Simulation summary

[PBEsol] beta-trilithium tantalate, uniaxial strain ε = -2% along [100] (remark: doubtful): hole effective mass mh* harmonically averaged over directions = 1.817 m₀
[PET-MAD-S 1.6+D3(BJ) (machine-learned potential)] KBaAs in #216: polycrystalline longitudinal sound velocity = 3.294 km/s, speed of sound (shear waves, polycrystal) = 1.747 km/s, elastic Debye temperature θD = 171.6 K
[PET-OMat-S (machine-learned potential)] Hf2MnOs3 in #166: lowest q = 0 optical phonon frequency ν_opt (minus sign if imaginary) = 63.20 cm-1
[r2SCAN] Zr4Fe2Pt2SbAs3 in #5, ε_biax = -1.5% in the (100) plane: maximum distance from As to its first-shell neighbors = 3.231 Å, lattice strain perpendicular to the (100) planes = 1.347 %
[HSE06] In3Sb2As in I4/mmm, -0.8% uniaxial strain along [110]: density of states within about 0.2 eV of the Fermi energy = 0.487 states/eV per atom
[r2SCAN] Fe2AgS4 in #227 (remark: not the ground state): magnetic moment = 0.43 μB per atom
[mBJ] Al4Se4TeS in #25, ε_biax = +3% in the (100) plane: average electron effective mass = 0.31 m₀
[PBEsol] HfTiCoIn in P4mm, +2% uniaxial strain along [110], other dimensions held: mean nearest-neighbor separation = 2.675 Å, shortest center-to-vertex distance in the Co coordination polyhedron = 2.491 Å, maximum distance from Co to its first-shell neighbors = 2.995 Å